First-principles data

EAM (force field) run on PtAgCu₂ (space group R-3m, no. 166), -1.6% [0001] uniaxial strain finished: energy difference ΔE with respect to the unstrained lattice = 1.925 meV per atom, axial stress under uniaxial loading (tensile positive) = -2.784 GPa
PBE run on In₂AlP₂Sb (space group Imm2, no. 44), (100) plane strained biaxially by -0.75% finished: energy difference ΔE with respect to the unstrained lattice = 1.166 meV per atom, mean in-plane stress (negative in compression) = -0.882 GPa
PBE run on Zn3P2 (space group Ia-3), +2% biaxial strain in the (001) plane finished: energy difference ΔE with respect to the unstrained lattice = 4.389 meV per atom, mean in-plane stress (negative in compression) = 1.934 GPa
SevenNet-0 (machine-learned potential) run on SrCaTiO₄ (space group I4mm, no. 107), (001) plane strained biaxially by -1% finished: energy difference ΔE with respect to the unstrained lattice = 2.024 meV per atom, mean in-plane stress (negative in compression) = -2.476 GPa
rigid-ion Morse (force field) run on ordered Ge₀.₅Si₀.₅O₂ (space group C2, no. 5), -4.5% [001] uniaxial strain finished: energy difference ΔE with respect to the unstrained lattice = 4.384 meV per atom, axial stress under uniaxial loading (tensile positive) = -2.076 GPa
Stillinger-Weber (force field) run on ordered CdS₀.₅Se₀.₅ (space group P3m1, no. 156), (11-20) plane strained biaxially by +2.25% finished: energy difference ΔE with respect to the unstrained lattice = 9.705 meV per atom, mean in-plane stress (negative in compression) = 2.575 GPa
PET-MAD-S 1.6 (machine-learned potential) run on 24R-SiC (space group R3m), +1.6% biaxial strain in the (10-10) plane finished: energy difference ΔE with respect to the unstrained lattice = 7.931 meV per atom, mean in-plane stress (negative in compression) = 7.609 GPa
PBEsol run on Mg₆O₅S (space group P2/m, no. 10), -0.75% [010] uniaxial strain finished: energy difference ΔE with respect to the unstrained lattice = 0.519 meV per atom, axial stress under uniaxial loading (tensile positive) = -1.836 GPa
MACE-MPA-0 (machine-learned potential) run on ScCu4In3O8 (space group C2/m), -1.6% biaxial strain in the (001) plane finished: energy difference ΔE with respect to the unstrained lattice = 4.447 meV per atom, mean in-plane stress (negative in compression) = -3.170 GPa
LDA run on zincblende zinc sulphide (space group F-43m, no. 216), (001) plane strained biaxially by -2% finished: energy difference ΔE with respect to the unstrained lattice = 5.153 meV per atom, mean in-plane stress (negative in compression) = -2.144 GPa
MACE-MPA-0 (machine-learned potential) run on PtNi₇Si₈ (space group Cm, no. 8), -1.5% [010] uniaxial strain finished: energy difference ΔE with respect to the unstrained lattice = 0.531 meV per atom, axial stress under uniaxial loading (tensile positive) = -0.906 GPa
rigid-ion Morse (force field) run on ordered Mg₀.₂₅Zn₀.₇₅O (space group Cm, no. 8), sheared by +3.6% between the [010] and [100] axes finished: energy difference ΔE with respect to the unstrained lattice = 1.907 meV per atom, shear stress σs = 1.448 GPa
r2SCAN run on Mg3CdZn4O8 (space group Pm), +1.2% biaxial strain in the (001) plane finished: energy difference ΔE with respect to the unstrained lattice = 1.871 meV per atom, mean in-plane stress (negative in compression) = 2.111 GPa
PBE+D3(BJ) run on Zr₂TiMoSe₈ (space group P2/m, no. 10), -3% [010] uniaxial strain finished: energy difference ΔE with respect to the unstrained lattice = 6.587 meV per atom, axial stress under uniaxial loading (tensile positive) = -3.276 GPa
GFN1-xTB (tight binding) run on Ti₂NbVN₄ (space group R3m, no. 160), under biaxial strain of +3% in the (10-10) plane, other dimensions fixed finished: energy difference ΔE with respect to the unstrained lattice = 22.77 meV per atom, mean in-plane stress (negative in compression) = 12.54 GPa
PET-OMAD-S (machine-learned potential) run on LuNi2 Laves phase (space group Fd-3m), +0.8% uniaxial strain along [001] finished: energy difference ΔE with respect to the unstrained lattice = 0.330 meV per atom, axial stress under uniaxial loading (tensile positive) = 0.935 GPa
PBE+D3(BJ) run on ordered BiTe₀.₅Se₀.₅ (space group P3m1, no. 156), under biaxial strain of +2.25% in the (0001) plane, other dimensions fixed finished: energy difference ΔE with respect to the unstrained lattice = 9.166 meV per atom, mean in-plane stress (negative in compression) = 2.127 GPa
PBE+D3(BJ) run on ordered Mg₀.₅Zn₀.₅SnO₃ (space group R3, no. 146), (0001) plane strained biaxially by +1.2% finished: energy difference ΔE with respect to the unstrained lattice = 3.278 meV per atom, mean in-plane stress (negative in compression) = 3.772 GPa
PET-OMAD-S+D3(BJ) (machine-learned potential) run on Sb2Te3 (space group R-3m), -0.75% uniaxial strain along [11-20] finished: energy difference ΔE with respect to the unstrained lattice = 0.181 meV per atom, axial stress under uniaxial loading (tensile positive) = -0.259 GPa
SevenNet-l3i5 (machine-learned potential) run on Pb₃F₅I (space group Cmc2₁, no. 36), sheared by +3.6% between the [010] and [100] axes (remark: doubtful: it relaxed to a cell whose proportions differ from the given one's by over 8%) finished: energy difference ΔE with respect to the unstrained lattice = 1.049 meV per atom, shear stress σs = 0.408 GPa
r²SCAN+D4 run on wurtzite aluminum arsenide, -1.2% [11-20] uniaxial strain finished: energy difference ΔE with respect to the unstrained lattice = 1.250 meV per atom, axial stress under uniaxial loading (tensile positive) = -1.484 GPa
MACE-MPA-0 (machine-learned potential) run on layered Li₂MnO₃, +1.5% [100] uniaxial strain (remark: not the ground state) finished: energy difference ΔE with respect to the unstrained lattice = 1.411 meV per atom, axial stress under uniaxial loading (tensile positive) = 3.432 GPa
PET-MAD-S 1.6 (machine-learned potential) run on Ag₅Ti₂F₁₃ (space group C2/m, no. 12), (001) plane strained biaxially by +1.5% finished: energy difference ΔE with respect to the unstrained lattice = 1.459 meV per atom, mean in-plane stress (negative in compression) = 1.140 GPa
PET-MAD-S 1.6 (machine-learned potential) run on ordered Hf₀.₂₅Zr₀.₂₅Ti₀.₅O₂ (space group C222, no. 21), +3% [010] uniaxial strain finished: energy difference ΔE with respect to the unstrained lattice = 4.255 meV per atom, axial stress under uniaxial loading (tensile positive) = 3.587 GPa